formula & space group & case & theory & remark & result \\
\hline
gas-phase reaction CoI2 + SiH4 → CoHI + SiH3I & - & - & PBE0-D3(BJ) & not checked against measurements; the saddle lies below the separated products; spin-orbit coupling is treated only roughly; oxidative addition wasn't searched & Δ‡H (one step, 298 K, from separated reactants) 67.4 kJ/mol; activation entropy ΔS‡ at 298 K and 1 bar, elementary step, referenced to the isolated reactants -116 J/(mol K) \\
amorphous In2O3 & - & O atom (bonded to 4 In; 2.72 Å from the defect) at interstitial H (charge -1; as H on metal; nearest metals In at 1.9 Å, In at 2.0 Å, In at 2.9 Å, In at 3.0 Å and In at 3.2 Å) & r²SCAN & such values missed their lab check; a learned potential made the glass; usually not the lowest form at this charge; the sign means little, as η is near 1 & ¹⁷O C_Q -0.62 MHz; η (EFG) 0.91 \\
gaseous ZrCl4(PH3) & - & - & PBE0-D3(BJ) & - & shortest centre–ligand Zr–Cl bond length 2.337 Å; upper end of the range of central Zr to ligand Cl distances 2.348 Å; Zr-P internuclear separation (center-ligand) 2.874 Å; q_IAO of the central Zr 1.20 e; QTAIM charge on the central Zr 2.37 e \\
Sr₂TiO₄ (Ruddlesden-Popper) & - & (001) film clamped to the lattice of SrMoO3, space group Fmm2, the ideal Ruddlesden-Popper cell's axes a ≤ b, single domain at 0 K and fixed strain & GGA-PBEsol & the same calculation in r2SCAN+rVV10 missed its lab check; functionals disagree on how polar it is; the cell is polar, so this may be a frozen ferroelectric's response; its symmetry isn't settled & smallest principal value of the zero-frequency dielectric tensor 17.8; intermediate principal static dielectric constant 216; ε_static (largest eigenvalue) 510 \\
non-crystalline Si₃N₄ with 4.3 surface NH₂ and 4.3 surface NH per square nanometer & - & reaction Ru(C6H6)(chd) → Ru(C6H6)* + chd (Ru(C6H6)(chd) = (benzene)(1,3-cyclohexadiene)ruthenium), surface cell area 1.16 nm² & HSE06-D3(BJ)//r2SCAN+rVV10 & r2SCAN+rVV10 missed its lab check on barriers; a lower path may exist; from a constrained structure, not a true saddle; its edge-sharing tetrahedra may be unusually reactive; one patch of a glass that a learned potential made; the slab has a lower form & surface reaction barrier starting from the adsorbed state 2.70 eV; transition-state level, with the zero of energy at the separated reactants 1.67 eV \\
the reaction CH3C(O)CHC(CH2)O* → CH3CCHC(CH2)O* + O* on Al/Co-terminated CoAl(110) & - & - & harmonic transition-state theory on rev-vdW-DF2 & this method missed its lab check on barriers; the program warned about an electronic state & log10 of the forward rate constant in s⁻¹ at 200 °C 5.6; log10 of the forward rate constant in s⁻¹ at 300 °C 6.9; log10 of the forward rate constant in s⁻¹ at 400 °C 7.9; log10 of the reverse rate coefficient in s⁻¹ per surface site at 300 °C, for unit coverages of the reacting species 4.0 \\
α-cristobalite SiO₂(101) surface with a coverage of 4.9 F/nm² & - & etch step (*O)2SiF2 + CH3F(g) → (*O)SiF3 + *OCH3 (CH3F breaking the Si-O back bond; once the site has reacted with 1 HF), cell area 1.63 nm² & transition-state theory on HSE06-D3(BJ)//r2SCAN+rVV10 with a ωB97M-V cluster correction & r2SCAN+rVV10 missed its lab check on barriers & log10 of the rate of passage through the TS in s⁻¹ per free site from the gas-phase reactant at 1 Torr and 25 °C -40.6; log10 of the rate of passage through the TS in s⁻¹ per free site from the gas-phase reactant at 1 Torr and 250 °C -22.4; log10 of the rate of passage through the TS in s⁻¹ per free site from the gas-phase reactant at 1 Torr and 600 °C -12.5; log10 of the rate constant in s⁻¹ for passage from the adsorbed state through the TS at 25 °C -34.6; log10 of the rate constant in s⁻¹ for passage from the adsorbed state through the TS at 250 °C -15.1 \\
amorphous-phase InGaZnO₄ & - & O atom (bonded to 1 Ga and 3 Zn; 2.90 Å from the defect) at an O vacancy holding one H (charge -1; as H on metal; the missing O was bonded to 3 In and 1 Zn; nearest metals Zn at 1.7 Å, In at 2.0 Å, In at 2.3 Å, In at 2.3 Å and Zn at 3.0 Å) & r²SCAN & such values missed their lab check; a learned potential made the glass; it may ionize in a larger cell; metals trap two of the electrons, and in HSE06 such forms are almost never as stable as charge +1 & ¹⁷O C_Q 2.23 MHz; η (EFG) 0.75 \\
isolated Cu adatom on single-layer MoSe₂ & - & not reacted with the substrate & rev-vdW-DF2 & the same calculation in r2SCAN+rVV10 missed its lab check & E_bind vs. free atom (> 0 if bound) 1.25 eV \\
ferroelectric LiTaO3 & R3c & Al on Ta's site & DD-RSH-CAM & this charge state isn't settled & Al–O nearest-neighbour bond length for charge +4 1.72 Å; Al displacement from the ideal lattice site, charge state +4 0.72 Å; Al–O nearest-neighbour bond length for charge +3 1.72 Å; Al displacement from the ideal lattice site, charge state +3 0.72 Å; Al–O nearest-neighbour bond length for charge +2 1.72 Å; Al displacement from the ideal lattice site, charge state +2 0.63 Å \\
the gas-phase reaction TaCl(OH)4 → Ta(OH)4 + Cl & - & - & PBE0-D3(BJ) & - & Ta-Cl bond length to the leaving ligand in the reactant 2.396 Å; total Wiberg-Mayer bond order to the leaving ligand 0.75; compliance-based force constant of the bond that breaks 152 N/m; total Bader charge of the departing ligand in the reactant complex -0.67 e; electronic dissociation energy to frozen fragments 485 kJ/mol \\
clean (111) surface of copper & - & (cyclopentadienyl)tris(dimethylamido)hafnium adsorbed on a full inhibitor layer of hexafluoroacetylacetone (enol) (bound by Hhfac → C5HO2F6* + ½ H2; 2.7 per nm²), less one molecule per cell,, in-plane cell area 1.48 nm², pressure of the gas 10 Pa & transition-state theory on optB88-vdW//r2SCAN+rVV10 & not checked against measurements; the inhibitors move aside, over an unknown barrier; with estimated vibrations & common logarithm of the fraction of sites occupied by the intact molecule at equilibrium at 250 °C, disregarding reactions -2.4 \\
reaction CH3C(CH2)C(CH2)(CH3)O* → dmbd* + O* on Ru(0001) & - & dmbd: 2,3-dimethylbutadiene & RPBE//rev-vdW-DF2 & - & reaction barrier measured from the adsorbed reactant 0.49 eV \\
InAl₃P₄ & P4̄3m & Al-site Ag (Ag_Al), ordered phase of the alloy & DD-RSH-CAM & - & emission FWHM at 300 K for electron capture in charge state -1 0.24 eV \\
reaction cyclo[CH(Si)CHCHCHCH]* → (Cp)* + Si* on Si-terminated TaSi2(10-12) & - & - & RPBE//rev-vdW-DF2 & not checked against measurements & Δ_rE for separately adsorbed species 0.22 eV \\
substitutional Hf on the Te site in freestanding 2H-MoTe₂ monolayer & - & - & HSE & such sites, shapes and spins missed their lab check & total spin magnetisation (q = -1) 1 Bohr magnetons; d(Hf–Mo) to the nearest neighbour at q = -1 2.70 Å; Bader charge of the Hf atom in charge state -1 1.38 e \\